First-principles data

Compound & Symmetry & Method & Result & experiment \\
\hline
tetragonal lithium indium oxide & P41212, No. 92 & r2SCAN & crystal density 4.75 g/cm^3; E_hull (compound itself excluded from the hull) 102 meV per atom; cohesive energy (E_coh) 4.26 eV atom⁻¹ & - \\
orthorhombic bismuth chloride & Pnma, No. 62 & PBE & crystal density 4.04 g/cm^3; E_hull (compound itself excluded from the hull) 53 meV per atom; cohesive energy (E_coh) 2.69 eV atom⁻¹ & BiCl3 (Pna21): density = 4.75 g/cm³ (printed as specific gravity); BiCl3 (phase not stated): cohesive energy = 2.47 eV per atom (heats of formation) \\
hexagonal Co1 Ni1 Sn1 & P63/mmc, No. 194 & r2SCAN+rVV10 & crystal density 9.59 g/cm^3; E_hull (compound itself excluded from the hull) 153 meV per atom; cohesive energy (E_coh) 4.46 eV atom⁻¹; total density of states (TDOS) at EF 0.53 per eV per atom & - \\
cubic Mo3 Sn1 V4 & Im-3m, No. 229 & PBE & crystal density 8.40 g/cm^3; cohesive energy (E_coh) 5.49 eV atom⁻¹; total density of states (TDOS) at EF 0.58 per eV per atom & - \\
orthorhombic Br1 Ir1 Se1 & Pnma, No. 62 & r2SCAN+rVV10 & crystal density 8.66 g/cm^3; cohesive energy (E_coh) 4.24 eV atom⁻¹ & - \\
cubic Ru1 S1 Se1 & P213, No. 198 & PBE & crystal density 7.13 g/cm^3; E_hull (compound itself excluded from the hull) 17 meV per atom; cohesive energy (E_coh) 4.62 eV atom⁻¹ & - \\
cubic Na2 O6 Ru1 Ta1 & Fm-3m, No. 225 & r2SCAN & crystal density 6.02 g/cm^3; cohesive energy (E_coh) 5.46 eV atom⁻¹; total density of states (TDOS) at EF 0.068 per eV per atom & - \\
monoclinic F2 P4 Sn1 & Pm, No. 6 & r2SCAN & crystal density 3.35 g/cm^3; E_hull (compound itself excluded from the hull) 79 meV per atom; cohesive energy (E_coh) 3.60 eV atom⁻¹ & - \\
tetragonal Pr1 Sb2 Zn1 & P4/nmm, No. 129 & r2SCAN+rVV10 & crystal density 7.26 g/cm^3; E_hull (compound itself excluded from the hull) 87 meV per atom; total density of states (TDOS) at EF 0.42 per eV per atom & - \\
CaLu2Te4 & P2/c & r2SCAN+rVV10 & crystal density 6.60 g/cm^3; cohesive energy (E_coh) 4.67 eV atom⁻¹ & CaLu2Te4 (rhombohedral): density = 6.42 g/cm³ \\
orthorhombic Lu7 Ni2 Te2 & Imm2, No. 44 & PBE & crystal density 9.75 g/cm^3; E_hull (compound itself excluded from the hull) -14 meV per atom; cohesive energy (E_coh) 4.60 eV atom⁻¹; total density of states (TDOS) at EF 0.84 per eV per atom & - \\
KRhF7 & R3 & r2SCAN & crystal density 3.35 g/cm^3; E_hull (compound itself excluded from the hull) 66 meV per atom; cohesive energy (E_coh) 3.16 eV atom⁻¹ & - \\